formula & symmetry & system & method & energy of the highest-frequency phonon mode [meV] \\
\hline
ZrGe$_{2}$ & Cmcm & - & r²SCAN & 32 \\
A15 Mo$_{3}$Ge & Pm-3n & - & r²SCAN & 38 \\
LaPtAuGa$_{2}$ & P4/nmm & - & r²SCAN & 27 \\
ScZrSnC & P6$_{3}$mc & - & r²SCAN & 70 \\
Nb4CuSi & P4/mcc & - & r²SCAN & 52 \\
Sc$_{3}$Ge$_{2}$ & P4/mbm & - & r²SCAN & 33 \\
SmNi2As2 & P4/nmm & - & r²SCAN & 33 \\
Pt$_{3}$Si & C2/m & - & PBEsol with spin–orbit coupling & 51 \\
Ta$_{3}$W & Immm & - & r²SCAN & 23 \\
Zr4SiN2 & Cmcm & - & r²SCAN & 66 \\
Ba2Nb5O9 & P4/mmm & - & r²SCAN & 84 \\
LaRuGe & P4/nmm & - & r²SCAN & 30 \\
CaPdAl & Pbcm & - & r²SCAN & 44 \\
MnP-type PtGe & Pnma & - & PBEsol with spin–orbit coupling & 31 \\
tetragonal ErNi2P2 (erbium nickel phosphide) & I4/mmm & - & r²SCAN & 52 \\
Pt$_{5}$InSi & P4/mmm & - & r²SCAN & 46 \\
BaPtSn$_{3}$ & I4mm & - & PBEsol with spin–orbit coupling & 23 \\
luzonite Ga$_{3}$AlAs$_{4}$ & - & hole carriers & PBEsol on HSE06 bands with spin–orbit coupling & 45 \\
PrRhIn & P-62m & - & r²SCAN & 22 \\
BaIr$_{2}$In$_{9}$ & P6/mmm & - & r²SCAN & 32 \\
Ba$_{2}$PtCu & R3m & - & r²SCAN & 20 \\
La$_{2}$NiPt$_{3}$Si$_{4}$ & P-4m2 & - & PBEsol with spin–orbit coupling & 43 \\
LaPdIn$_{4}$ & Cmcm & - & r²SCAN & 24 \\
PtAg$_{7}$ & Fm-3m & - & PBEsol with spin–orbit coupling & 24 \\
NbW$_{5}$ & Cmmm & - & PBEsol with spin–orbit coupling & 32 \\
CaCu$_{5}$ & P6/mmm & - & r²SCAN & 35 \\
HfTa$_{3}$C$_{4}$ & Pm-3m & - & PBEsol with spin–orbit coupling & 91 \\
LaPdSi & I4$_{1}$md & - & r²SCAN & 39 \\
PdRhO2 & R-3m & - & r²SCAN & 85 \\
Y$_{2}$BiSb & R-3m & - & PBEsol with spin–orbit coupling & 22 \\
CaZnSi & P6$_{3}$/mmc & - & r²SCAN & 44 \\
BiIn$_{3}$Te$_{2}$ & I4/mmm & - & r²SCAN & 16 \\